Simulation summary

Formula; Symmetry; Functional; Result
Rb2Al2Sb2O7; P-3m1; r²SCAN; "maximum phonon frequency ω_max at the Gamma point (no NAC) 1008 cm-1; Raman shift of the strongest line from 120 to 400 cm⁻¹ 232 cm-1; Raman scattering efficiency of the strongest peak in the 120–400 cm⁻¹ range 34.6 10⁻⁹ per cm and steradian; differential Raman cross-section per unit volume summed over all non-LO lines between 120 and 400 cm⁻¹ 69.4 10⁻⁹ per cm and steradian; area of the dominant Raman band in the 120–400 cm⁻¹ window normalised to the whole-spectrum area 12 %"
La3B2N3; P2/m; r²SCAN; "maximum phonon frequency ω_max at the Gamma point (no NAC) 1237 cm-1; min. optical phonon freq. 95 cm-1; rms vibrational wavenumber 438 cm-1"